Q: What does DFT-r2SCAN give for the Y4AsSe3(001) surface (P4/mmm, No. 123)?
A: The surface energy is 0.55 J/m².

Task: estimate the Boltzmann equation in r2SCAN result for Na2HgCd3Te5 (P-1, No. 2) (temperature: 300).
Answer: mean width of the phonons, as a share of their frequency, at 300 K by the Boltzmann equation in r2SCAN 11.25 %

Q: What does DFT-r2SCAN give for the Ga3Si6P3N16(100) surface (P1, No. 1)?
A: The surface energy is 2.17 J/m².

Task: estimate the rev-vdW-DF2 result for CaHf2O2N2 (R-3m, No. 166).
Answer: net moment 0.00 μB per atom